Simulation summary

crystal; space group; theory; result
intermetallic Ti6Co4CuAg; I4/mmm; PBEsol+SOC; "average DOS within approximately ±0.4 eV of the Fermi level 1.222 states/eV per atom; largest local spin magnetic moment μ_spin 0.713 Bohr magnetons; max. abs. orbital moment on a single atom 0.031 Bohr magnetons"
strontium silver sulfide (SrAg2S2); P-3m1; PBEsol; effective mass of electrons 0.14 m_e
Sn2TeSe4S2; C2; HSE06; calculated Eg^dir 1.726 eV
Ti2V2Au; I4/mmm; PBEsol; "average DOS within approximately ±0.2 eV of the Fermi level 1.021 states/eV per atom; arithmetic mean of the Voigt and Reuss shear moduli 46.40 GPa; aggregate Young's modulus Y (VRH) 127.3 GPa; single-crystal elastic constant C11 246.7 GPa; single-crystal elastic constant C12 112.7 GPa; single-crystal elastic constant C13 144.0 GPa"